Computed values

r2SCAN+U predicts that V5O12 (space group P21/c) has a capacity on filling it with Li of 59 mAh/g. derived from the filling of voids (a learned potential's choice of filling) gives triclinic NiGaO3 (space group P-1) a capacity on filling it with Li of 74 mAh/g.